Calculated properties

Ca7Fe2O10 (space group P-3m1) was studied in r2SCAN+U, where its max. atomic moment equals 3.70 Bohr magnetons, its magnetisation μ0M equals 0.00 T and its E(lowest non-FM order) − E(FM) equals -124 meV per magnetic atom.